DFT results

monoclinic BaS$_8$ (C2)
functional: HSE
theoretical bandgap: 2.4 eV

monoclinic SrLa$_2$O$_6$ (C2/m)
functional: HSE
theoretical bandgap: 5.0 eV

cubic Co$_8$La$_3$ (Im$\bar{3}$m)
functional: r²SCAN
theoretical bandgap: 0.0 eV

rhombohedral CuSr$_2$O$_2$Cl (R$\bar{3}$m)
functional: HSE06+D3
theoretical bandgap: 4.2 eV

tetragonal Ta$_4$K$_3$RbO$_{12}$ (P4/mmm)
functional: DD-RSH-CAM with spin-orbit coupling
theoretical bandgap: 4.5 eV

monoclinic V$_2$SnBaO$_7$ (Pc)
functional: HSE
theoretical bandgap: 3.3 eV

tetragonal CdCsP (I4$_1$/acd)
functional: r2SCAN+rVV10
theoretical bandgap: 1.0 eV

BaGa2O4 (Pna21)
functional: r2SCANh
theoretical bandgap: 4.6 eV